[r2SCAN + SOC] Zn5Te4Se (space group P3m1), p-type transport (remark: The undoped crystal's own electrons and holes change the coefficient by 10 μV/K or more up to 10¹⁸ per cm³ at 900 K, and the second set's often at heavier doping and lower temperature too. Those values hang on the gap, and on giving electrons and holes the same relaxation time. r2SCAN usually makes a gap too narrow. HSE06 gives these bands a gap of 1.22 eV): highest power factor over relaxation time (300 K) = 2.4 ×10¹⁰ W/(m K² s), highest power factor over relaxation time (600 K) = 8.5 ×10¹⁰ W/(m K² s), highest power factor over relaxation time (900 K) = 17 ×10¹⁰ W/(m K² s)
[HSE06 + SOC] Sr5Bi2OS (space group P4/mmm): undoped Seebeck coefficient (600 K) = 155 μV/K, undoped Seebeck coefficient (900 K) = 89 μV/K
[DFT (r2SCAN)] Al7GaCa2 (space group P4mm): electrons outside the atoms per formula unit = 0.62
[DFT (r2SCAN)] Sn2IrLa (space group Cmcm): quadrupole coupling size (Ir) = 41.5 MHz, highest NQR line (Ir) = 20.8 MHz
[HSE06 + SOC] α-Bi2Se3: undoped Seebeck coefficient (900 K) = -40 μV/K
[DFT (r2SCAN)] K3Eu(PO4)2 (space group P21/m), at 300 K: heat capacity weighted anharmonic linewidth percent of frequency = 3.1
[r2SCAN+U shifted to the HSE06 gap] NaNi(SO4)2 (space group P-3): refractive index at 589 nm = 0.87
[r2SCAN with HSE06 band edges] fergusonite LuNbO4 (space group C2/c), Nb on Lu's site, in the growth that favours it most (remark: further charges may be stable): formation energy with Fermi level in mid gap = -1.10 eV
[DFT (r2SCAN)] Ba2AuSn (space group P4/mmm): quadrupole coupling size (Au) = 28.0 MHz, highest NQR line (Au) = 14.0 MHz
[DFT (r2SCAN)] OsSrO3 (space group C2/m): field gradient Vzz (Os) = 68.1 ×10²¹ V/m², field gradient's asymmetry (Os) = 0.03
[r2SCAN+rVV10] SnAg2BaSe3S (space group P1): rms displacement at 298 K (Ag, a) = 0.171 Å, rms displacement at 298 K (Ag, b) = 0.173 Å, rms displacement at 298 K (Ag, c) = 0.185 Å, rms displacement at 298 K (Ba, a) = 0.128 Å, rms displacement at 298 K (Ba, b) = 0.121 Å, rms displacement at 298 K (Ba, c) = 0.119 Å
[DFT (r2SCAN)] LaZrGa (space group P4/nmm): Curie Weiss temperature = 101 K
[r2SCAN with HSE06 band edges] Hf2ON2 (space group I4/mmm), S-on-N substitution: zero phonon line (hole capture at charge 0) = 2.17 eV, emission peak if radiative (hole capture at charge 0) = 1.04 eV
[r2SCAN with HSE06 band edges] WSb2O6 (space group P-1), Sb on W's site, site 2i at 0.27 0.77 -0.0, in the growth that favours it most (remark: further charges may be stable): formation energy with Fermi level at valence band top (charge 0) = 1.73 eV, formation energy with Fermi level at valence band top (charge -1) = 2.26 eV
[r2SCAN with HSE06 band edges] Rb2Bi2Se3O9F2 (space group Cm), Pb-on-Bi substitution, 2a site (0.71, 0, 0.18), most favorable growth conditions for the defect: formation energy with Fermi level in mid gap = -0.59 eV
[DFT (r2SCAN)] La2IrZnC (space group P4/mmm): field gradient Vzz (Ir) = -69.8 ×10²¹ V/m², field gradient's asymmetry (Ir) = 0.00
[HSE06 + SOC] AuKCl4 (space group P2_1/c), negative charge carriers (e⁻): Seebeck coefficient at 600 K (doping 1e+21 per cm³) = -90 μV/K
[DFT (r2SCAN)] 2H-GeSi (remark: signs depend on the cell's orientation): ions' part of the Pockels coefficient (r33) = -0.07 pm/V, ions' part of the Pockels coefficient (r13) = 0.01 pm/V, ions' part of the Pockels coefficient (r51) = 0.02 pm/V
[r2SCAN+rVV10] film of MoSi2 (001) on BAs (100): shortest distance across = 2.02 Å, interface dipole = -0.11 eV
[r2SCAN + SOC] RhNi3Co2 (space group C2/m): magnetic anisotropy constant = 0.59 MJ/m³, magnetic anisotropy energy = 0.050 meV per magnetic atom, magnetic anisotropy field = 1.2 T, magnetic hardness parameter = 0.70, bound on the energy product = 299 kJ/m³
[DFT (r2SCAN)] amorphous Sc2O3 in contact with InP (remark: a learned potential made the glass; this method failed its lab check): insulator density = 3.718 g/cm³, insulator's optical permittivity = 4.258
[G₀W₀@r2SCAN, plus r2SCAN's shift by spin-orbit coupling] argyrodite-type Ag7AsS6, at the r2SCAN geometry: calculated band gap = 1.63 eV
[DFT (r2SCAN)] IrHg2F8 (space group C2/m): quadrupole coupling size (Ir) = 821 MHz, highest NQR line (Ir) = 426 MHz
[DFT (r2SCAN)] Hg3NaFr4F12 (space group Im-3m): highest NQR line (Hg) = 52.0 MHz
[r2SCAN+rVV10] IrY6I10 (space group P-1), 193Ir Mössbauer spectroscopy: quadrupole splitting (Ir) = 7.56 mm/s, field gradient Vzz (Ir) = 49.0 ×10²¹ V/m², field gradient's asymmetry (Ir) = 0.05
[r2SCAN with HSE06 band edges] Nb2O2(SO4)3 (space group Pna21), W on Nb's site, site 4a at 0.06 0.12 0: emission width at 300 K (hole capture at charge 0) = 0.80 eV
[DFT (r2SCAN)] IrSc2YO8 (space group Cmmm): field gradient Vzz (Ir) = -14.0 ×10²¹ V/m², field gradient's asymmetry (Ir) = 0.07, quadrupole coupling size (Ir) = 276 MHz, highest NQR line (Ir) = 138 MHz
[DFT (r2SCAN)] Ba2Pt6GeSb (space group R-3m): field gradient Vzz (Pt) = 20.6 ×10²¹ V/m², field gradient's asymmetry (Pt) = 0.77
[DFT (r2SCAN)] In2CuLa6 (space group P-62m): field gradient Vzz (Cu) = 5.57 ×10²¹ V/m², field gradient's asymmetry (Cu) = 0.01, quadrupole coupling size (Cu) = 29.6 MHz, highest NQR line (Cu) = 14.8 MHz, field gradient Vzz (In) = 15.3 ×10²¹ V/m², field gradient's asymmetry (In) = 0.10
[DFT (r2SCAN)] AuAg2Pd3 (space group P2_1/m), 197Au Mössbauer spectroscopy: quadrupole splitting (Au) = -0.43 mm/s, field gradient Vzz (Au) = -3.95 ×10²¹ V/m², field gradient's asymmetry (Au) = 0.41
[DFT (r2SCAN)] Sr3Pt2Zn3 (space group Cmcm): field gradient Vzz (Pt) = -7.77 ×10²¹ V/m², field gradient's asymmetry (Pt) = 0.96
[HSE06 + SOC] PtS-type PtO, negative charge carriers (e⁻): Seebeck coefficient at 300 K (doping 1e+18 per cm³) = -639 μV/K, Seebeck coefficient at 300 K (doping 1e+19 per cm³) = -441 μV/K, Seebeck coefficient at 300 K (doping 1e+20 per cm³) = -247 μV/K, Seebeck coefficient at 300 K (doping 1e+21 per cm³) = -84 μV/K